First-principles data

According to DFT-r2SCAN, AlN (space group P63mc) (wurtzite structure, in tension along [2-1-10], other stresses relaxed) has a transverse strain perpendicular to the loading direction and to [0001] at 1% tensile strain of -0.3 %, a transverse strain perpendicular to the loading direction and to [0001] at 2.5% tensile strain of -0.7 %, a transverse strain perpendicular to the loading direction and to [0001] at 5% tensile strain of -1.5 %, a transverse strain perpendicular to the loading direction and to [0001] at 7.5% tensile strain of -2.4 %, a transverse strain perpendicular to the loading direction and to [0001] at 10% tensile strain of -3.2 % and a transverse strain perpendicular to the loading direction and to [0001] at 12.5% tensile strain of -4.2 %.
According to RPBE, a Pd adatom on Ni(111) (remark: the same calculation in r2SCAN+rVV10 missed its lab check on metal adatoms) has an adsorption energy relative to the free atom (negative = bound) of -2.697 eV.
At the r²SCAN on HSE06 geometries level, the hydrogen interstitial neighboring a substitutional zinc impurity in Si (charge 0, spin 1/2, about C1 symmetry, nucleus: Si with 3 Si at 2.32 to 2.35 Å and 1 Zn at 2.39 Å, with the most spin) (remark: probably depends on the cell's size; the isotropic part lacks core polarization) shows an isotropic ²⁹Si hyperfine parameter A_iso of -45.0 MHz and a ²⁹Si anisotropic HFCC A_aniso (A∥ = A_iso + 2A_aniso) of -19.1 MHz.
At the CCSD(T)//ωB97X-D3(BJ) level, the gas-phase ion-pair formation e⁻ + GeMe3(SiH3) → GeMe3⁺ + SiH3⁻ + e⁻ (remark: not checked against measurements) shows a 0 K thermochemical threshold energy of 8.13 eV.